Q: What does r2SCAN give for Ca2RhPdP2 (space group Pmc21)?
A: The E$_{form}$ is -1.14 eV per atom.

Task: estimate the r2SCAN+rVV10 shifted to the HSE06 gap result for rhombohedral Ag$_{2}$Br$_{6}$CaSr (space group R3, no. 146).
Answer: direct absorption onset at α = 1 μm⁻¹ 4.70 eV, calculated absorption onset energy minus bandgap 1.27 eV, direct absorption onset at α = 10 μm⁻¹ 5.06 eV, absorption coefficient at 589 nm from direct transitions 0.00 per μm and limiting efficiency of a 0.5-micrometre-thick solar cell based on the direct absorption spectrum 0.0 %

Q: What does r2SCAN+rVV10 give for triclinic C$_{4}$H$_{8}$BF$_{4}$N$_{5}$ (space group P$\bar{1}$, no. 2)?
A: The electron effective mass m$_{e}$* (8° off the b-axis) is 5.9 m_e and the electron effective mass at 8° from the normal to the ab plane is 22 m_e.

Task: estimate the r2SCAN result for tetragonal Ga$_{4}$MgY$_{2}$Zn$_{3}$ (space group P$\bar{4}$m2, no. 115).
Answer: hyperbolic bandwidth 0.00 eV and absorptive part ε$_{2}$ of the interband dielectric function averaged from 800 to 2500 nm 32